Computed values

[r2SCAN] Mn5Ga3 [Cmmm, #65]: formation energy = -0.2 eV/atom
[r2SCAN+rVV10] BaCoZnP [P4/nmm]: formation energy = -0.6 eV/atom
[r2SCAN] ScZr2Ir4Zn [R-3m, #166]: formation energy = -0.9 eV/atom
[r2SCAN] Pd8Au2S [P-1, #2]: formation energy = -0.1 eV/atom
[r2SCAN] Ag5InGa2 [Immm, #71]: formation energy = 0.0 eV/atom
[r2SCAN] SrCdSn [P63mc, #186]: formation energy = -0.6 eV/atom
[r2SCAN] Cr2Ni6Pd [C2/m, #12]: formation energy = 0.0 eV/atom
[r2SCAN] SrCaZnAl [F-43m]: formation energy = -0.2 eV/atom
[r2SCAN+rVV10] Rb5PSe4F2 [Amm2, #38]: formation energy = -1.6 eV/atom
[r2SCAN] LaMgZnIn2 [I-4m2]: formation energy = -0.4 eV/atom
[r2SCAN+rVV10] ordered Cs1.5Rb0.5AuBi [Pm, #6]: formation energy = -0.5 eV/atom
[r2SCAN] YScAl [P-62m, #189]: formation energy = -0.3 eV/atom
[r2SCAN+rVV10] C8H10FN3O5 [P21]: formation energy = -0.5 eV/atom
[r2SCAN] Cs2TiTa6O18 [P-3m1, #164]: formation energy = -3.1 eV/atom
[r2SCAN] Sc2BiP [P63/mmc, #194]: formation energy = -1.2 eV/atom
[r2SCAN] La3Co [P63/mcm, #193]: formation energy = 0.0 eV/atom